Relaxed structures from a DFT study of randomly placed S atoms on N sites in TiN (Fm-3m); 2.9 per 100 lattice sites, or 6% of the N sites

They can include metastable forms, forms that only their symmetry keeps from distorting, and reference structures, such as a clean host or a free molecule. Many lattices were held, and may come from another functional. Learned potentials proposed many of the starting structures, and made any amorphous part.

A periodic cell (98 N, 6 S and 104 Ti atoms), relaxed in PBEsol with the lattice free:
208
Lattice="6.383 -8.5122 6.3896 -10.6382 -6.3821 0.0027 4.2568 -6.3799 -10.6449" pbc="T T T"
Ti -2.128 -10.618 -8.709
N -4.255 -14.902 -8.505
Ti -4.25 -12.781 -8.502
N -2.128 -12.766 -8.515
Ti -0.011 -12.735 -8.523
N -4.259 -10.652 -8.526
N 0.015 -10.628 -8.529
Ti 2.145 -10.628 -8.533
N -2.113 -8.497 -8.516
Ti 0.021 -8.514 -8.5
N 2.148 -8.518 -8.521
Ti 4.268 -8.523 -8.52
Ti 2.143 -6.413 -8.525
N 4.265 -6.406 -8.519
Ti 0.033 -14.912 -6.596
Ti 2.131 -4.27 -6.585
Ti -2.139 -17.002 -6.387
N -0.007 -17.045 -6.407
N -2.126 -14.968 -6.383
Ti -4.274 -14.916 -6.395
N 2.154 -14.88 -6.426
Ti -2.116 -12.983 -6.39
N -4.258 -12.788 -6.391
N 0.018 -12.768 -6.408
Ti 2.151 -12.774 -6.398
N 4.274 -12.76 -6.396
Ti 6.374 -12.766 -6.38
N -6.438 -10.655 -6.394
S -2.102 -10.658 -6.382
N 6.37 -10.65 -6.386
Ti -4.425 -10.642 -6.402
Ti 0.218 -10.621 -6.412
N 2.203 -10.628 -6.406
Ti 4.243 -10.63 -6.397
N 0.027 -8.495 -6.386
Ti 2.142 -8.494 -6.422
N 4.255 -8.518 -6.399
Ti -2.09 -8.334 -6.377
Ti 0.03 -6.378 -6.386
N 2.131 -6.393 -6.407
Ti 4.242 -6.409 -6.377
N -4.258 -8.581 -6.303
N -0.005 -19.25 -4.261
Ti 2.124 -19.337 -4.267
Ti -0.237 -17.265 -4.261
S 2.093 -16.988 -4.251
Ti 4.445 -17.015 -4.263
N -4.316 -14.907 -4.255
S 0.033 -14.933 -4.256
N 4.358 -14.879 -4.269
Ti 6.392 -14.878 -4.258
N 8.519 -14.923 -4.259
Ti 2.371 -14.674 -4.288
Ti -4.24 -12.768 -4.266
N -2.133 -12.766 -4.256
N 6.385 -12.769 -4.258
Ti 8.496 -12.81 -4.261
N 2.136 -12.672 -4.336
Ti 4.288 -12.748 -4.271
Ti -0.026 -12.573 -4.278
Ti 6.391 -10.663 -4.254
N -0.004 -10.577 -4.252
Ti 2.144 -10.613 -4.256
N 4.268 -10.634 -4.257
N 2.135 -8.555 -4.266
Ti -0.016 -8.521 -4.254
Ti 4.281 -8.522 -4.267
Ti 2.102 -6.565 -4.272
N -0.02 -6.383 -4.257
N 4.257 -6.387 -4.328
S 2.126 -4.241 -4.253
N -2.217 -17.036 -4.247
N 6.453 -17.01 -4.25
Ti -2.321 -14.89 -4.235
Ti -6.194 -10.633 -4.23
N -4.198 -10.637 -4.232
N -6.377 -8.498 -4.235
Ti -4.241 -8.498 -4.24
N -2.127 -8.49 -4.234
N -4.254 -6.386 -4.222
Ti -2.14 -6.379 -4.231
Ti -0.19 -4.242 -4.234
Ti -2.162 -10.614 -4.051
Ti 2.131 -12.762 -2.326
Ti 4.24 -6.382 -2.334
N 8.508 -12.78 -2.196
Ti 0.007 -19.175 -2.138
Ti -2.142 -17.001 -2.116
N -0.016 -17.043 -2.104
Ti -4.285 -14.895 -2.111
N -2.134 -14.897 -2.115
N 2.15 -14.889 -2.111
Ti 4.263 -14.889 -2.127
N 6.401 -14.897 -2.126
N -4.26 -12.767 -2.134
Ti -2.12 -12.787 -2.145
N 0.004 -12.756 -2.132
N 4.273 -12.756 -2.149
Ti 6.382 -12.763 -2.142
N -6.383 -10.626 -2.116
Ti -4.271 -10.638 -2.098
N -2.122 -10.633 -2.058
Ti 0.026 -10.625 -2.107
N 2.131 -10.622 -2.125
Ti 4.246 -10.637 -2.134
N 6.368 -10.637 -2.12
N -8.512 -8.506 -2.116
Ti -6.392 -8.506 -2.137
N -4.258 -8.502 -2.116
Ti -2.127 -8.487 -2.119
N -0.006 -8.494 -2.122
Ti 2.124 -8.489 -2.12
N 4.241 -8.513 -2.136
N -6.39 -6.372 -2.128
Ti -4.27 -6.383 -2.109
N -2.14 -6.371 -2.123
Ti -0.009 -6.364 -2.139
N 2.11 -6.376 -2.13
N -0.008 -4.251 -2.111
Ti -2.122 -4.248 -2.103
Ti 0.011 -2.143 -2.13
Ti 2.126 -17.028 -1.924
Ti 0.032 -14.896 -1.919
Ti 2.128 -4.259 -1.921
N -6.375 -4.266 -0.057
N -2.131 -17.012 0.007
Ti -0.026 -17.038 0.034
Ti 2.132 -15.076 0.038
N -4.253 -14.898 0.011
Ti -2.145 -14.904 0
N 4.278 -14.837 0.014
Ti -4.079 -12.762 0
N -2.135 -12.757 0.002
S 2.123 -12.761 0.002
Ti 4.438 -12.758 -0.015
N 6.449 -12.764 -0.008
Ti -0.193 -12.738 0.01
N 4.267 -10.69 0.001
N -4.256 -10.621 0
Ti -2.136 -10.596 0
N -0.006 -10.612 0.003
Ti 6.403 -10.639 0.009
Ti -6.365 -10.43 0.008
Ti 2.113 -10.441 0.009
Ti 4.272 -8.686 0.009
Ti -8.528 -8.485 0.013
Ti -4.245 -8.493 0.015
N -2.135 -8.489 -0.008
Ti -0.025 -8.506 0.002
N -6.383 -8.443 0
N 2.107 -8.449 0.01
N -8.511 -6.439 0.005
Ti -6.365 -6.409 -0.004
N -4.25 -6.377 0.002
Ti -2.126 -6.375 -0.004
N -0.081 -6.38 0.002
Ti 1.919 -6.408 0.018
S 4.237 -6.369 -0.004
Ti -4.233 -4.261 -0.012
N -2.126 -4.257 0.007
Ti -0.026 -4.25 0.014
Ti -2.127 -2.136 0.01
N -0.003 -2.136 0.003
N -0.01 -14.892 0.081
N 2.116 -4.247 0.071
Ti -2.137 -16.816 2.15
Ti -4.284 -14.884 2.139
Ti 0.016 -14.873 2.134
N -2.137 -14.826 2.139
N -4.268 -12.767 2.136
Ti -4.281 -10.659 2.115
N -6.388 -10.643 2.138
N -2.131 -10.631 2.064
Ti 0.021 -10.634 2.124
N 2.127 -10.62 2.138
Ti 4.24 -10.628 2.144
N 6.369 -10.624 2.137
Ti -6.395 -8.514 2.127
N -4.255 -8.505 2.06
Ti -2.117 -8.486 2.105
N 0.002 -8.5 2.123
Ti 2.132 -8.489 2.146
N 4.248 -8.514 2.144
N -2.129 -6.372 2.12
Ti 0.002 -6.369 2.14
N 0.007 -4.258 2.133
Ti 2.133 -4.269 2.126
Ti -2.132 -12.786 2.154
N 4.193 -12.762 2.16
N 0 -12.748 2.151
N 2.116 -6.382 2.153
Ti 2.144 -12.764 2.334
Ti 4.238 -6.398 2.325
Ti -2.122 -10.62 4.059
N 0.008 -10.626 4.245
Ti 0.016 -8.518 4.234
N -4.252 -14.913 4.258
Ti -2.13 -14.897 4.267
Ti -4.246 -12.782 4.253
N -2.134 -12.763 4.257
N 2.123 -12.761 4.328
Ti -0.024 -12.743 4.283
Ti 2.134 -10.629 4.254
N 4.263 -10.647 4.27
N 2.143 -8.513 4.257
Ti 4.271 -8.545 4.263
N 4.25 -6.404 4.319
Ti 6.372 -8.522 6.382

A periodic cell (98 N, 6 S and 104 Ti atoms), relaxed in PBEsol with the lattice free:
208
Lattice="-10.6319 0.0011 -6.3692 -4.2615 8.5129 8.5051 4.2649 8.5233 -8.5139" pbc="T T T"
N -6.432 8.52 -12.764
Ti -4.419 8.506 -12.746
N -6.349 10.654 -10.693
N -6.393 6.397 -10.63
Ti -4.259 6.381 -10.626
Ti -6.386 8.516 -10.633
N -4.252 8.526 -10.608
N 0.014 8.524 -10.628
Ti -4.213 10.67 -10.633
Ti -8.513 10.638 -10.457
Ti -2.119 8.487 -10.431
Ti -6.351 10.608 -8.674
N -6.363 12.787 -8.602
Ti -8.704 4.246 -8.499
S -6.376 4.275 -8.501
N -8.517 6.396 -8.498
N -4.242 6.402 -8.485
Ti -2.109 6.395 -8.486
Ti -6.373 6.588 -8.513
Ti -8.526 8.531 -8.487
Ti -4.244 8.533 -8.481
Ti 0.022 8.528 -8.494
N 2.129 8.513 -8.526
N -6.376 8.571 -8.509
N -4.228 10.657 -8.508
Ti -2.102 10.676 -8.513
Ti -8.534 12.579 -8.522
N -2.117 8.529 -8.43
N -8.522 10.58 -8.432
Ti -6.363 13.037 -6.626
N -6.363 2.142 -6.38
Ti -8.48 2.152 -6.38
N -8.521 4.271 -6.369
N -4.233 4.263 -6.356
Ti -2.113 4.258 -6.361
N -6.374 6.349 -6.368
N 2.111 6.326 -6.386
Ti -8.508 6.381 -6.378
Ti -4.243 6.38 -6.357
N -2.125 6.385 -6.364
Ti -0.018 6.379 -6.364
Ti 2.128 8.32 -6.392
Ti -6.384 8.358 -6.382
N -8.523 8.499 -6.362
N -4.25 8.511 -6.357
Ti -2.117 8.498 -6.374
N 0.006 8.505 -6.371
Ti -8.718 10.625 -6.368
Ti -4.063 10.649 -6.362
Ti -0.171 10.647 -6.381
N -2.116 10.653 -6.367
S 2.144 10.652 -6.402
N -8.526 12.791 -6.389
N -4.224 12.799 -6.398
Ti -2.1 12.805 -6.393
N -6.365 14.992 -6.404
S -6.391 10.701 -6.319
Ti -6.372 4.282 -6.184
Ti -8.536 14.929 -6.18
Ti -10.442 2.16 -4.251
N -10.621 4.278 -4.265
N -2.126 4.27 -4.259
Ti -0.008 4.265 -4.268
N 2.106 4.259 -4.268
Ti -10.626 6.398 -4.275
N -8.512 6.389 -4.257
N -0.007 6.387 -4.253
N -10.637 8.513 -4.261
Ti 0.007 8.504 -4.256
N 2.122 8.501 -4.252
N 0.002 10.638 -4.252
S -6.382 12.639 -4.312
N -10.715 12.762 -4.322
Ti -4.06 12.8 -4.261
N -2.052 12.772 -4.258
Ti 0.02 12.785 -4.27
Ti -10.654 14.902 -4.251
N -4.218 14.907 -4.257
N -8.44 2.15 -4.248
N -4.236 2.139 -4.25
Ti -6.381 2.363 -4.236
Ti -8.505 4.276 -4.246
Ti -4.231 4.264 -4.241
N -6.365 4.355 -4.166
Ti -6.368 6.389 -4.228
N -4.235 6.384 -4.236
Ti -2.115 6.392 -4.244
Ti 2.105 6.371 -4.242
N -6.379 8.409 -4.234
Ti -8.515 8.508 -4.243
Ti -4.237 8.506 -4.239
N -2.121 8.507 -4.246
Ti -10.664 10.616 -4.24
N -8.539 10.618 -4.228
N -4.229 10.626 -4.224
Ti -2.113 10.624 -4.22
Ti -8.701 12.77 -4.242
N -8.529 14.898 -4.178
Ti -6.36 14.89 -4.191
Ti -6.37 10.369 -3.988
Ti -10.656 12.768 -2.309
N -2.133 2.133 -2.193
Ti -0.003 2.132 -2.152
N -10.609 6.393 -2.166
Ti -0.183 14.911 -2.151
N -6.372 2.135 -2.101
Ti -4.27 2.131 -2.135
Ti -10.645 4.263 -2.136
N -8.498 4.264 -2.125
Ti -6.362 4.265 -2.111
N -4.243 4.264 -2.118
Ti -2.123 4.278 -2.142
N -0.071 4.268 -2.143
Ti -8.485 6.383 -2.146
N -6.364 6.384 -2.105
Ti -4.248 6.391 -2.122
N -2.131 6.396 -2.13
Ti -0.013 6.401 -2.142
Ti -10.636 8.524 -2.143
N -8.495 8.504 -2.121
Ti -6.359 8.49 -2.078
N -4.243 8.502 -2.111
Ti -2.138 8.515 -2.128
N -0.013 8.511 -2.132
N -10.641 10.64 -2.135
Ti -8.524 10.64 -2.11
Ti -4.239 10.628 -2.109
N -2.133 10.639 -2.122
Ti -0.027 10.632 -2.143
N -8.509 12.766 -2.108
N -4.24 12.768 -2.12
Ti -2.125 12.761 -2.125
N -0.009 12.768 -2.138
N -6.375 14.905 -2.078
Ti -4.225 14.909 -2.123
N -2.177 14.901 -2.136
N -6.377 10.635 -2.025
Ti -6.365 12.809 -1.961
Ti -2.142 2.124 -0.206
Ti -10.414 6.423 -0.058
N -10.619 8.472 -0.075
N -4.258 2.128 -0.006
N 0.006 2.137 -0.023
Ti -8.476 4.251 -0.003
N -6.362 4.264 0.006
Ti -4.237 4.252 -0.001
N -2.132 4.266 -0.023
Ti -0.018 4.268 -0.011
S -12.753 6.382 0.002
N -8.418 6.392 -0.009
Ti -6.374 6.38 0.008
N -4.251 6.392 -0.009
Ti -2.132 6.397 -0.01
N -0.001 6.39 -0.026
Ti -8.473 8.529 0.003
N -6.36 8.508 0.019
Ti -4.241 8.524 0
N -2.136 8.523 -0.015
Ti -0.017 8.498 -0.011
Ti -12.785 8.71 -0.005
Ti -10.626 10.48 -0.017
N -8.499 10.642 0.018
Ti -6.365 10.626 0.002
N -4.245 10.64 0.013
Ti -2.125 10.647 -0.009
N -0.083 10.639 -0.009
N -12.774 10.71 -0.005
Ti -8.317 12.768 0.03
Ti -4.267 12.766 0.008
N -2.151 12.772 -0.017
Ti -0.022 12.789 -0.014
N -4.255 14.904 0.011
Ti -2.144 14.898 -0.012
N -0.024 14.912 -0.011
N -6.316 12.768 0.071
Ti -10.636 8.487 1.95
N -2.12 6.462 2.04
N -4.246 4.267 2.116
Ti -2.131 4.453 2.103
Ti -8.48 6.398 2.133
N -6.36 6.394 2.129
Ti -4.245 6.4 2.112
N -12.785 8.535 2.132
N -8.48 8.524 2.124
Ti -6.358 8.519 2.118
N -4.249 8.527 2.118
Ti -2.14 8.513 2.105
N -6.378 10.641 2.137
Ti -4.259 10.645 2.129
N -2.148 10.644 2.112
Ti -8.512 10.657 2.145
N -4.26 12.767 2.132
Ti -2.145 12.785 2.113
Ti -2.117 6.396 4.052
N -2.131 4.256 4.228
Ti -6.373 6.385 4.241
N -4.252 6.39 4.236
Ti -8.311 8.492 4.246
N -6.312 8.521 4.247
Ti -4.26 8.518 4.239
N -2.133 8.535 4.226
N -4.25 10.651 4.238
Ti -2.133 10.664 4.231
S -10.626 8.607 4.268
Ti -6.373 10.66 4.268
Ti -6.393 8.514 6.383
N -4.27 8.524 6.369
Ti -4.278 8.519 8.484

A periodic cell (98 N, 6 S and 104 Ti atoms), relaxed in PBEsol with the lattice free:
208
Lattice="-0.0029 -8.5189 8.5132 -4.264 8.513 8.5086 -12.7667 -2.1243 -2.1186" pbc="T T T"
Ti -12.737 -2.132 -2.089
Ti -12.744 -4.229 0.005
N -12.747 -2.118 0.018
Ti -10.617 -2.124 0.01
N -8.518 -2.142 -0.007
N -6.397 -0.076 -0.015
Ti -12.744 -0.009 0.016
N -10.633 -0.003 0.006
Ti -8.533 -0.019 0.003
Ti -4.262 -0.026 -0.003
N -2.116 0.002 0.061
Ti -4.264 -2.111 1.936
Ti -10.644 -4.254 2.135
N -8.51 -4.26 2.117
N -12.689 -4.232 2.136
Ti -12.748 -2.103 2.129
N -10.63 -2.125 2.129
Ti -8.516 -2.139 2.1
N -6.394 -2.147 2.105
N -2.116 -2.115 2.127
N -12.701 0.021 2.147
Ti -10.656 0.001 2.14
N -8.529 -0.02 2.121
Ti -6.392 -0.012 2.121
N -4.252 -0.02 2.098
Ti -2.123 0.009 2.124
N -6.392 2.037 2.126
N -10.65 2.127 2.142
Ti -8.545 2.11 2.119
N -2.106 2.132 2.136
N -14.87 2.152 2.163
Ti -4.262 -4.509 4.213
Ti -8.535 -4.258 4.244
N -6.399 -4.281 4.184
N -8.588 -2.14 4.239
Ti -6.596 -2.107 4.244
Ti -8.545 -0.023 4.244
N -6.421 -0.018 4.24
Ti -4.242 -0.004 4.242
S -4.268 2.226 4.25
S -12.765 -6.372 4.271
Ti -10.442 -6.391 4.267
N -8.458 -6.392 4.255
N -10.636 -4.248 4.262
N -2.107 -4.201 4.253
Ti -12.75 -4.04 4.281
S -4.262 -2.236 4.255
Ti -10.617 -2.11 4.256
Ti -1.921 -2.107 4.264
N -12.759 -2.048 4.272
N -14.896 0.021 4.282
Ti -12.775 0 4.285
N -10.654 0.011 4.264
N -2.099 0.008 4.261
Ti -14.898 2.135 4.274
N -12.772 2.138 4.275
Ti -10.647 2.131 4.274
N -8.608 2.105 4.263
Ti -6.609 2.076 4.293
Ti -1.932 2.113 4.282
N -10.674 4.246 4.264
Ti -8.567 4.246 4.267
N -14.888 4.264 4.281
Ti -12.785 4.263 4.278
N -6.403 4.165 4.354
Ti -6.371 -4.295 6.19
N -6.414 -2.124 6.306
N -12.749 -8.525 6.414
Ti -10.638 -8.507 6.389
N -8.521 -8.529 6.392
N -10.635 -6.386 6.402
Ti -8.522 -6.388 6.405
N -6.395 -6.424 6.361
Ti -4.264 -6.425 6.406
N -2.124 -6.386 6.395
Ti -10.651 -4.263 6.379
N -8.524 -4.263 6.378
N -4.324 -4.27 6.373
Ti -2.327 -4.26 6.372
N -12.755 -4.229 6.407
N -14.882 -2.105 6.402
Ti -12.771 -2.107 6.409
N -10.665 -2.124 6.385
Ti -8.557 -2.134 6.38
N -2.115 -2.102 6.398
Ti -14.866 0.031 6.395
N -12.771 0.017 6.402
Ti -10.667 0.01 6.382
N -8.548 0.003 6.369
Ti -6.401 0.017 6.368
N -4.256 0.013 6.401
Ti -2.141 0.033 6.389
N -14.895 2.142 6.392
Ti -12.777 2.144 6.398
N -10.665 2.126 6.389
Ti -8.551 2.129 6.397
N -6.406 2.126 6.394
Ti -10.667 4.243 6.382
N -8.541 4.239 6.396
Ti -6.39 4.237 6.398
Ti -14.885 4.253 6.393
N -12.778 4.258 6.391
N -4.253 4.274 6.417
N -14.896 6.387 6.397
Ti -12.79 6.375 6.39
N -10.67 6.367 6.372
Ti -8.55 6.359 6.406
Ti -4.23 6.417 6.418
N -6.39 6.373 6.47
Ti -12.763 -6.378 6.602
Ti -4.246 -2.083 6.572
Ti -4.245 2.113 6.575
Ti -6.458 -1.91 8.305
N -6.397 0.097 8.426
Ti -6.432 -6.588 8.477
Ti -10.617 -6.403 8.528
N -8.522 -6.405 8.516
N -4.26 -6.397 8.451
Ti -2.088 -6.375 8.507
N -10.71 -4.261 8.521
Ti -8.717 -4.253 8.516
N -2.052 -4.251 8.534
N -14.812 -4.242 8.538
Ti -12.76 -4.236 8.536
S -6.386 -4.241 8.544
Ti -4.059 -4.238 8.538
Ti -14.879 -2.096 8.521
N -12.767 -2.107 8.516
Ti -10.655 -2.12 8.505
N -8.553 -2.114 8.493
Ti -2.086 -2.12 8.51
N -14.884 0.018 8.525
Ti -12.776 0.012 8.52
N -10.667 0.004 8.503
Ti -8.563 0.009 8.501
Ti -4.221 0.008 8.521
Ti -14.869 2.138 8.51
N -12.767 2.129 8.51
Ti -10.665 2.131 8.497
N -8.544 2.136 8.497
Ti -6.415 2.156 8.496
Ti -12.775 4.248 8.507
N -10.653 4.247 8.503
Ti -8.535 4.246 8.505
N -14.888 4.266 8.511
N -6.396 4.268 8.52
Ti -4.25 4.288 8.539
Ti -10.681 6.374 8.492
N -8.531 6.367 8.454
Ti -6.374 6.373 8.511
N -4.249 6.395 8.527
N -12.751 -6.39 8.599
N -4.242 -2.11 8.57
N -4.249 2.15 8.565
Ti -4.231 -6.443 10.438
Ti -6.4 0.22 10.426
Ti -12.762 -6.366 10.647
Ti -8.722 -2.151 10.63
Ti -12.773 -2.125 10.648
N -10.722 -2.134 10.64
S -6.384 -2.14 10.65
Ti -4.042 -2.092 10.613
N -12.783 0.005 10.636
Ti -10.664 -0.003 10.621
N -8.541 -0.008 10.607
N -4.24 0.033 10.632
N -14.876 2.139 10.639
Ti -12.769 2.129 10.618
N -10.652 2.112 10.619
Ti -8.541 2.116 10.601
Ti -4.235 2.143 10.621
N -6.39 2.207 10.632
Ti -10.643 4.236 10.636
N -8.524 4.243 10.607
Ti -6.413 4.26 10.637
N -4.252 4.282 10.581
N -12.767 -4.255 10.669
Ti -10.659 -4.266 10.661
N -8.536 -4.285 10.656
N -4.237 -4.256 10.661
Ti -2.125 -4.271 10.682
Ti -14.862 -4.246 10.678
N -14.823 -2.108 10.654
Ti -14.897 0.03 10.658
Ti -6.392 -4.498 10.878
Ti -4.22 4.264 12.567
Ti -8.719 -0.011 12.736
S -6.388 -0.033 12.744
Ti -4.2 -4.02 12.797
Ti -10.665 -2.169 12.775
N -8.558 -2.164 12.782
Ti -14.889 -2.128 12.789
N -12.78 -2.138 12.784
N -4.245 -2.053 12.78
N -14.889 -0.005 12.779
Ti -12.77 -0.025 12.77
N -10.72 -0.036 12.757
Ti -4.053 -0.023 12.762
N -8.54 2.024 12.75
Ti -10.693 2.095 12.753
N -4.24 2.134 12.761
Ti -6.349 2.294 12.79
Ti -6.456 -2.338 13.002
N -4.265 -0.056 14.916
Ti -10.665 -0.026 14.884
N -8.538 -0.034 14.891
Ti -4.246 1.932 14.905
Ti -6.415 0.004 15.083
